DFT results

formula & case & theory & remark & result \\
\hline
R-type WSe₂ homobilayer with AbA BcB stacking & biaxially strained by +1%, stacking written from the bottom layer up, anion sites capitalized & rev-vdW-DF2 with spin-orbit coupling & not checked against measurements & valence band maximum at the K point with respect to the top-surface vacuum level -5.121 eV; layer 1 contribution to the VBM (layers counted from the bottom) 1 %; layer 2 contribution to the VBM (layers counted from the bottom) 99 %; E_CBM(0.56 Γ→K) − E_vac (top side) -4.009 eV; wavefunction weight on layer 1 from the bottom at the conduction band edge E_c 61 %; wavefunction weight on layer 2 from the bottom at the conduction band edge E_c 39 % \\
5-layer stack of MoS2 in AbA CaC BcB AbA BaB stacking & anion positions in capital letters, lowest atomic plane first & optB86b-vdW & not checked against measurements & VBM energy with the top-side vacuum level set to zero -5.413 eV; vacuum-aligned CBM (top-side vacuum reference) -4.485 eV \\
5-layer stack of WS2 in AbA CaC BcB CbC BaB stacking & anion positions in capital letters, lowest atomic plane first & optB86b-vdW & not checked against measurements & VBM energy with the top-side vacuum level set to zero -5.356 eV; vacuum-aligned CBM (top-side vacuum reference) -4.265 eV \\
8-layer stack of H-MoTe2 in AbA BcB CaC AbA BcB CaC AbA BcB stacking & anion positions in capital letters, lowest atomic plane first & r2SCAN+rVV10 & not checked against measurements & VBM at Γ relative to the vacuum level above -5.064 eV; layer 1 contribution to the VBM (layers counted from the bottom) 0.00 %; layer 2 contribution to the VBM (layers counted from the bottom) 0.00 %; layer 3 contribution to the VBM (layers counted from the bottom) 0.00 %; layer 4 contribution to the VBM (layers counted from the bottom) 0.00 %; layer 5 contribution to the VBM (layers counted from the bottom) 3 % \\
bilayer of α-In2Se3 (fourfold side down) on α-In2Se3 (fourfold side up) in AcBbA BaAcB stacking & anion positions in capital letters, lowest atomic plane first & DFT (LDA) & not checked against measurements & VBM energy with the top-side vacuum level set to zero -6.479 eV; vacuum-aligned CBM (top-side vacuum reference) -5.993 eV \\
5-layer stack of BN in Ab Bc Ca Bc Cb stacking & anion positions in capital letters, lowest atomic plane first & DFT (LDA) & not checked against measurements & VBM energy with the top-side vacuum level set to zero -5.989 eV; vacuum-aligned CBM (top-side vacuum reference) -1.987 eV \\
a parallel bilayer of InSe in AbbA BccB stacking & at -1% biaxial strain, sites lettered from the bottom, anions in capitals & rev-vdW-DF2 & not checked against measurements & VBM energy with the top-side vacuum level set to zero -5.898 eV; vacuum-aligned CBM (top-side vacuum reference) -4.789 eV \\